DFT results

gas-phase electron-impact dissociative ionization e + C2H3Cl → C2H3⁺ + Cl + 2e, parent molecule: chloroethylene
functional: B2GP-PLYP-D3(BJ)//ωB97X-D3(BJ)
remark: this method's mean absolute error is over its lab check's limit
thermodynamic threshold energy at 0 K: 12.54 eV